crystal  space group  system  method  remark  result
Pb3Zn2S5  I-4m2  -  r²SCAN  -  me* 1.02 mₑ
MgNi3O4  Pm-3n  -  r²SCAN  -  V/N 9.2 Å^3/atom
Ti2SnSSe5  Cm  -  r2SCAN+D3(BJ)  -  ⟨dNN⟩ (Ti site, 6-fold coordination) 2.552 Å
Y3Ni4Sn4  Immm  -  LDA  -  density of states within about 0.4 eV of the Fermi energy 0.711 states/eV per atom
antiperovskite La3InN  -  +4.5% biaxial strain parallel to (001)  r²SCAN  -  min. optical phonon freq. at Γ (imag. as negative) 65.30 cm⁻¹
Mn3FePt4  P4/mmm  -  LDA  not the ground state; doubtful: the cell isn't fully relaxed  V/N 13.0 Å^3/atom
InB4NP4  R3m  -  HISS  -  density of states within about 0.2 eV of the Fermi energy 0.111 states/eV per atom
SrNiCuAu  Pm  (100) in-plane biaxial strain of +1%, no out-of-plane cell relaxation  LDA  -  density of states within about 0.2 eV of the Fermi energy 0.454 states/eV per atom; strain energy 2.327 meV per atom; mean in-plane stress σ∥ (positive = tensile) 1.799 GPa
Cd3GeS3Te  Amm2  -  r²SCAN  -  me* 0.36 mₑ
Sn4PbCdSe6  C2/m  -  MACE-MPA-0 (machine-learned potential)  -  Voigt–Reuss–Hill shear modulus 18.11 GPa; Hill-averaged Young's modulus 47.89 GPa; Poisson's ratio νH in the Hill approximation 0.322; longitudinal acoustic velocity (polycrystalline average) 3.283 km/s; aggregate shear-wave velocity VS 1.682 km/s; Debye temperature ΘD from the average sound velocity 186.0 K
In2Al3AsSb4  R3m  -  PET-OMat-S (machine-learned potential)  -  bulk modulus 45 GPa
Pt2Cu3Al5  P4/mmm  -  PBEsol  -  V/N 13.6 Å^3/atom
V2Se3  R-3c  -  r²SCAN  not the ground state; doubtful  formation energy from the elements -0.75 eV atom⁻¹
InGeBi  Cm  -  PET-OMat-S (machine-learned potential)  without LO-TO splitting  highest-frequency Γ mode without LO–TO splitting 154 cm⁻¹
Sn3SeTe2  I4/mmm  pressurized to 1 GPa  SevenNet-0 (machine-learned potential)  -  V/N 30.5 Å^3/atom
WAg7  I4/mmm  -  PBEsol  -  density 11.83 g/cm^3; mean NN distance 2.805 Å; lattice parameter along the a axis 4.182 Å; lattice parameter c 15.08 Å; ⟨dNN⟩ (Ag site, 12-fold coordination) 2.864 Å